{"formula": "RbZn4As3 (rubidium zinc arsenide)", "sg": "P4/mmm, #123", "xc": "DFT-r2SCAN", "compression modulus [GPa]": 38}
{"formula": "CaNbB4 (calcium niobium boride)", "sg": "P6/mmm, #191", "case": "(0001)-oriented surface", "xc": "DFT-PBEsol", "specific surface energy [J m-2]": 1.75}
{"formula": "AgCuHgSnSe4", "sg": "I-4, #82", "xc": "r2SCANh", "theoretical band-gap energy [eV]": 0.23}
{"formula": "U2TcN2", "sg": "I4/mmm", "xc": "DFT-r2SCAN", "theoretical density [g cm⁻³]": 13.52, "formation energy ΔEcp relative to the most competing phases [meV per atom]": 42, "cohesive energy of the solid [eV/atom]": 6.52, "density of states at the Fermi level [per eV per atom]": 0.94}
{"formula": "Sc4AgAlSi4 (scandium silver aluminum silicide)", "sg": "P4/m, #83", "case": "(211)-oriented surface", "xc": "DFT-r2SCAN", "WF [eV]": 3.97}
{"formula": "orthorhombic perovskite SrRhO3", "case": "neutral oxygen vacancy (VO), under oxygen-rich conditions", "xc": "DFT-r2SCAN", "E_form [eV]": 2.63}
{"formula": "Y5Ge6 (yttrium germanide)", "sg": "Cmmm, #65", "case": "(010)-oriented surface", "xc": "DFT-r2SCAN", "r2SCAN E_ads(CH4, molecular) [eV]": -0.28}
{"formula": "Cd2Zn2Te3Se", "sg": "C2, #5", "xc": "DFT-HSE06", "theoretical minimum direct band gap [eV]": 1.76}